First-principles data

* Ti2NbSn (No. 63): r2SCAN+SOC average volume per atom 18.0 A^3/atom
* BaMg2SbBi (No. 156): PBEsol electron effective mass 0.31 mₑ
* YInSe2 (No. 160): PET-OMat-S (machine-learned potential) softest optical mode frequency at q = 0 (negative if unstable) 42.98 cm⁻¹
* Mo6CoCu (Pm-3): HSE06 near-Fermi-level density of states (DOS, window half-width ≈ 0.2 eV) 0.638 states/eV per atom, spin polarisation of the electronic states near the Fermi level -0.47 %
* CdPbP2 (No. 122): PET-OMAD-S (machine-learned potential) average volume per atom 26.5 A^3/atom
* ZrV2Ru3 (No. 123): r²SCAN E_f -0.40 eV per atom
* ordered CdSe0.25Te0.75 (No. 25): r2SCAN+D4 E_f -0.58 eV per atom
* KSrRhH6 (F-43m): HLE16 electron effective mass 0.75 mₑ
* Sr3NF3 (No. 221): PET-MAD-S 1.6 (machine-learned potential) softest optical mode frequency at q = 0 (negative if unstable) 88.49 cm⁻¹, average κL at room temperature 6.352 W/mK, κl,avg (300 K, no isotope scattering) 6.365 W/mK
* Ti2Mo2N3 (No. 12): MACE-MPA-0 (machine-learned potential) Hill shear modulus 97.58 GPa, isotropic Young's modulus in the Voigt–Reuss–Hill (VRH) scheme 258.4 GPa, Poisson's ratio νH in the Hill approximation 0.324, longitudinal sound velocity vl (polycrystalline) 7.170 km s⁻¹, polycrystalline shear wave velocity 3.657 km s⁻¹, elastic Debye temperature θD 553.3 K
* CaC4Se4 (I41/amd): r²SCAN softest optical mode frequency at q = 0 (negative if unstable) -31.58 cm⁻¹, mean electronic dielectric constant ε∞ 6.598, static refractive index n(0) averaged over directions 2.569
* Ga2BNP2 (No. 8): revPBE0 theoretical VBM–CBM gap 1.73 eV
* YAgSe2 (No. 19): vdW-DF2 average volume per atom 27.5 A^3/atom
* BeZnSeTe (No. 25), +3.6% [001] uniaxial strain: SCAN E(ε) − E(0) 5.876 meV per atom, σ (uniaxial, tension positive) 2.561 GPa
* HfZr2SiO8 (No. 111): r2SCAN+D3(BJ)-ATM (remark: doubtful) direction-averaged hole mass mh (harmonic mean) 3.013 mₑ
* Ta2NbAu (No. 123): PBEsol+DMFT largest paramagnetic-state d-shell local moment at long times 0.088 Bohr magnetons, largest instantaneous d-shell magnetic moment 1.692 Bohr magnetons, quasiparticle mass enhancement 1.017